Calculated properties

Within a mean-field microkinetic model on optB88-vdW//rev-vdW-DF2 (worse than guessing on published processes), the thermal Ir ALD process (precursor: (1,5-cyclooctadiene)(ethylcyclopentadienyl)iridium(I), reactants: O2 then NH3, substrate: Ir(111)) (doses: 10 Pa for 2 s then 100 Pa for 10 s then 100 Pa for 10 s, with 5 s purges, cod: 1,5-cyclooctadiene) (remark: this model missed its lab check; the model has no sink for the precursor's carbon, so any that stays limits growth; etching; that may be false, as this functional puts deposition too far uphill; the outcome rests on a by-product's vapour pressure, which is very unsure; etching may be this functional's error) is found to have a net Ir growth per cycle (400 °C) of -0.72 atoms/nm².